Within DFT-r2SCAN, a neutral Ag-on-Sr antisite in Sr2AgAuO4 (space group C2/m) (24-atom cell, from the pure elements) is found to have a ΔE_f of 6.8 eV.
The neutral Ag vacancy in tetragonal AgSrGe3 (space group I4mm, No. 107) (25-atom cell, μ_i = μ_i(pure element)) was studied in DFT-PBEsol, where its ΔE_f equals 0.6 eV.